| crystal | space group | theory | energy of mixing ΔE_mix (reference states: Ba2Ag2Se3 and Sr2Ag2Se3, both in space group C2/m) [meV per atom] |
|---|---|---|---|
| BaSr3Ag4Se6 | Cm | N12 | -6.116 |